r2SCAN+rVV10 run on acetic acid adsorbed on fluorinated wurtzite ZnO(0001), with 5.6 bridging F per nm², coverage 0.92 per nm², reacted: split into C2H3O2 (on Zn) and H (on F), 1 O-H bond opened (remark: not checked against measurements; the slab has an unscreened polarization field; other products may be lower) finished: reactive adsorption energy from the gas (negative if exothermic) = -1.81 eV